{"compound": "CaMgMn3O8", "space_group": "Cm", "method": "DFT-PBEsol", "remark": "doubtful", "hole mass (harmonic mean over directions) [m_e]": 5.236}
{"compound": "Y2ScAlN4", "space_group": "R-3m", "method": "DFT-PBE", "hole mass (harmonic mean over directions) [m_e]": 0.406, "shear modulus (Hill average) [GPa]": 102.8, "Young's modulus (Hill average) [GPa]": 259.0, "elastic constant C11 [GPa]": 324.6, "elastic constant C12 [GPa]": 122.2}
{"compound": "Br3I3K2Li3Tl", "space_group": "Cm", "method": "DFT-PBEsol", "hole mass (harmonic mean over directions) [m_e]": 0.900, "shear modulus (Hill average) [GPa]": 7.59, "Young's modulus (Hill average) [GPa]": 20.15, "highest zone-centre vibration of the computed cell [cm⁻¹]": 237.3, "Poisson's ratio (Hill average)": 0.327, "longitudinal speed of sound in a polycrystal [km/s]": 2.631}
{"compound": "Cu8O2SSe", "space_group": "F-43m", "method": "LDA+U", "hole mass (harmonic mean over directions) [m_e]": 0.510}